Calculated properties

Compound & Space group & Case & Theory & Remark & Result \\
\hline
Mn$_2$La$_3$N$_5$ & Immm, #71 & - & HSE06 & not the ground state; doubtful: it includes the strain energy of another functional's geometry & formation energy per atom -0.86 eV per atom \\
Ir$_2$Ru$_3$Sc$_6$ & Immm, #71 & - & MACE-MPA-0 (machine-learned potential) & - & modulus of rigidity (Hill average) 54.63 GPa; E$_{VRH}$ 143.6 GPa; frequency of the highest optical mode at Γ in the computed cell 270.7 1/cm; alloy formation enthalpy from the Immm parent compounds Sc$_6$Ir$_5$ and Sc$_6$Ru$_5$ -14.25 meV atom⁻¹; VRH Poisson's ratio 0.314; polycrystalline P-wave velocity 5.004 km/s \\
LiAuH2 & R-3m & (11-20) surface, 11.0 Å film & HSE06 & doubtful: the k-points may have missed a band edge, or a crossing of bands & calculated direct band gap 1.885 eV \\
ordered GeS$_{0.125}$Se$_{0.875}$ & Pm, #6 & Se-site As (site 3 of 5), 1/14 substitution & r²SCAN & - & calculated widest band gap in the vicinity of the Fermi level 1.009 eV; calculated E$_{LUMO}$ − E$_{HOMO}$ 0.000 eV \\
CoIrSr$_2$Si$_2$ & P-4m2, #115 & neutral interstitial Ar atom, periodic cell with 24 atoms & TASK & - & density of states N(E) averaged over approximately E$_F$ ± 0.4 eV 0.429 states/eV per atom \\
MgCd3Te4 & P-43m & S substituting for Te, 1 in 16 & HSE06 & - & substitution energy E$_{sub}$ -0.29 eV \\
Co3Pd3Ni & R3m & - & r²SCAN & - & volume per atom 12.8 Å3/atom \\
Mg4Rh7As6 & Im-3m & neutral Mg-on-As antisite, 34-atom cell, from the pure elements & MACE-MPA-0 (machine-learned potential) & - & formation energy 0.92 eV \\
Sn$_2$Ag$_3$Au$_7$ & P2/m, #10 & Sn-site In, 1/4 substitution & LDA & - & density of states N(E) averaged over approximately E$_F$ ± 0.4 eV 0.345 states/eV per atom \\
delafossite CoPdO$_2$ & R-3m, #166 & Co-site Rh, 1/7 substitution & r²SCAN & - & substitution energy E$_{sub}$ 1.52 eV \\
CaLiAs (001) surface & P4/nmm, #129 & 13.7 Å thick & MACE-MPA-0+D3(BJ) (machine-learned potential) & - & surface energy per unit area 0.85 J/m² \\
Ni$_7$HfAs$_2$ & I4/mmm, #139 & - & PBEsol & - & density of states N(E) averaged over approximately E$_F$ ± 0.2 eV 0.528 states/eV per atom \\
BaZnOS & P3m1 & (11-20) surface, 8.0 Å film & r²SCAN & - & surface energy per unit area 0.51 J/m² \\
V4Ga3Si5 & P1 & - & r²SCAN & - & density of states N(E) averaged over approximately E$_F$ ± 0.4 eV 0.459 states/eV per atom \\
Zn$_2$CdMg$_2$Se$_5$ & Imm2, #44 & - & HSE06 & - & formation energy per atom -1.06 eV per atom \\
NiCo$_4$Fe (11-20) surface & P3m1, #156 & 3.7 Å thick & PBEsol & doubtful & magnetic moment per atom 1.77 μB per atom \\
Ba3ScAlBi4 & Cm & - & r²SCAN & - & formation energy per atom -0.90 eV per atom \\
AlGa$_4$P$_2$As$_3$ & Imm2, #44 & As-site Ge (site 2 of 3), 1/15 substitution & PET-MAD-S 1.6+D3(BJ) (machine-learned potential) & - & substitution energy E$_{sub}$ 1.67 eV \\
HfCo4As2 & P42/mnm & - & PBEsol & - & polycrystalline shear wave velocity 2.870 km/s; Debye temperature Θ$_D$ from the average sound velocity 411.0 K \\
Al$_3$Ga$_2$BN$_6$ & R3, #146 & Ga-site Fe (site 2 of 2), 1/8 substitution & PBEsol & - & substitution energy E$_{sub}$ 2.17 eV \\
WNbTa$_2$C$_2$ & P3m1, #156 & - & PBEsol & - & volume per atom 13.3 Å3/atom \\
Sn$_2$BaO$_3$ & Pnna, #52 & neutral Sn vacancy, 24-atom cell, chemical potentials of the pure elements & r²SCAN+D3(BJ) & - & formation energy 3.13 eV \\
NiIrTiSc (110) surface & F-43m, #216 & 6.6 Å thick & PBEsol+DMFT & - & largest screened d-shell local moment in the paramagnetic phase 0.281 μ_B; largest unscreened (instantaneous) d-shell local moment 1.641 μ_B; quasiparticle mass enhancement 1.196 \\
GaIn$_6$Mg$_5$ & Immm, #71 & Mg-site Cd (site 3 of 3), 10% Cd doping & r²SCAN & - & a 4.540 Å; b-axis length 8.884 Å; c 13.49 Å; average nearest-neighbor distance at the 12-coordinate dopant site 3.189 Å; ΔV$_{atom}$/V$_{atom}$ 0.362 % \\
NiSe & - & slab model of the (0001) surface, ca. 8 Å thick & TM & - & work function Φ 4.66 eV \\
Ir$_6$ScSi$_4$ & P-6m2, #187 & Si-site Bi (6-fold site), 1/12 substitution & HSE06 & doubtful: it includes the strain energy of another functional's geometry & substitution energy E$_{sub}$ 3.94 eV \\
AgNiPt$_4$ (110) surface & P4/mmm, #123 & 3.9 Å thick & r²SCAN & - & density of states N(E) averaged over approximately E$_F$ ± 0.2 eV 1.205 states/eV per atom; spin polarization P close to the Fermi level -30.62 %; largest on-site spin moment 1.045 μ_B \\
CaSiO$_3$-walstromite & - & Ca-site Sc (site 1 of 3), 1/6 substitution & PBEsol & doubtful: the moment doesn't fit the electron count, so bands are partly filled on this k-mesh & cell spin magnetic moment 0.611 μ_B; largest on-site spin moment 0.382 μ_B \\
Cu$_2$Au$_3$ & Immm, #71 & - & SevenNet-0 (machine-learned potential) & doubtful: it relaxed to a cell whose proportions differ from the given one's by over 8% & modulus of rigidity (Hill average) 18.82 GPa; E$_{VRH}$ 53.91 GPa; VRH Poisson's ratio 0.432; polycrystalline P-wave velocity 3.228 km/s; polycrystalline shear wave velocity 1.114 km/s; Debye temperature Θ$_D$ from the average sound velocity 150.5 K \\
ZrWGe & Pnma & neutral Ge vacancy, 24-atom cell, from the pure elements & PET-OMAD-S (machine-learned potential) & - & formation energy 3.59 eV \\
GaNaGeO$_4$ & I-4, #82 & Ga-site Cd, 1/5 substitution & r²SCAN & - & cell spin magnetic moment 1 μ_B; largest on-site spin moment 0.195 μ_B \\
CuCaSrGe$_2$Si & Fmmm, #69 & - & r²SCAN & - & a 8.274 Å; b-axis length 9.020 Å; c 14.30 Å \\